## TeSe2 (C2)
WC results
remark: doubtful: it includes the strain energy of another functional's geometry
energy of mixing from Te and Se in the P3121 structure: -25.25 meV/atom

## TiNbGe2 (Cmmm), (010) surface, 9.4 Å film
DFT-PBEsol results
surface energy: 1.26 J/m2